Simulation summary

Formula  Case  Theory  Remark  Result
amorphous InGaZnO$_4$ capped with amorphous SiO$_2$ (model no. 2)  N on O's site with added H (charge 0; 0.6 Å into the amorphous InGaZnO4 from the interface; nearest its centre are H at 0.5 Å, N at 0.5 Å and Zn at 2.1 Å) in a stack  PBEsol on HSE06 geometries  atoms' shifts narrowly missed their lab check; one small model of the interface  defect-induced initial-state Zn 2p binding-energy shift for one atom 2.1 Å from the defect center (lower-valued of 2 site types at that distance) 0.16 eV; defect-induced initial-state Zn 2p binding-energy shift for one atom 2.1 Å from the defect center (higher-valued of 2 site types at that distance) 0.23 eV; defect-induced initial-state In 3d core-level shift for one atom 2.3 Å from the defect center -0.04 eV; defect-induced initial-state O 1s core-level shift for one atom 2.7 Å from the defect center 0.18 eV; defect-induced ΔE$_B$(O 1s) (initial state, averaged over 2 atoms 2.9 Å from the defect center) -0.05 eV; defect-induced initial-state Si 2p core-level shift for one atom 2.9 Å from the defect center -0.01 eV
amorphous HfO$_2$ film on amorphous In$_3$GaZn$_2$O$_8$  N on O's site with added H (charge +3; spin moment 1 μB; 1.8 Å into the amorphous In3GaZn2O8 from the interface; nearest its centre are Zn at 1.1 Å, O at 1.5 Å and H at 1.9 Å) in a stack  PBEsol on HSE06 geometries  atoms' shifts narrowly missed their lab check; one small model of the interface; includes a wider rearrangement of the stack; atoms move off their sites; a lower structure may be missing  defect-induced initial-state Zn 2p core-level shift for one atom 1.1 Å from the defect center 0.85 eV; defect-induced initial-state O 1s core-level shift for one atom 1.5 Å from the defect center 0.97 eV; defect-induced initial-state O 1s core-level shift for one atom 2.5 Å from the defect center 0.49 eV; defect-induced initial-state In 3d core-level shift for one atom 2.6 Å from the defect center 0.64 eV; defect-induced initial-state O 1s core-level shift for one atom 2.6 Å from the defect center 1.48 eV; defect-induced initial-state O 1s binding-energy shift for one atom 3.0 Å from the defect center (3rd highest value among 3 site types at that distance) 0.46 eV
amorphous Al$_2$O$_3$ film on amorphous In$_3$GaZn$_2$O$_8$  O vacancy (charge +2; 2.8 Å into the amorphous In3GaZn2O8 from the interface; nearest its centre are Zn at 2.2 Å, O at 2.3 Å and Ga at 2.5 Å) in a stack  PBEsol on HSE06 geometries  atoms' shifts narrowly missed their lab check; one small model of the interface; includes a wider rearrangement of the stack; atoms move off their sites  defect-induced initial-state Zn 2p core-level shift for one atom 2.2 Å from the defect center 0.96 eV; defect-induced initial-state O 1s core-level shift for one atom 2.3 Å from the defect center 0.45 eV; defect-induced initial-state Ga 2p core-level shift for one atom 2.5 Å from the defect center 0.08 eV; defect-induced initial-state O 1s core-level shift for one atom 2.7 Å from the defect center -0.12 eV; defect-induced initial-state O 1s core-level shift for one atom 2.8 Å from the defect center 0.51 eV; defect-induced initial-state Zn 2p core-level shift for one atom 2.9 Å from the defect center -0.01 eV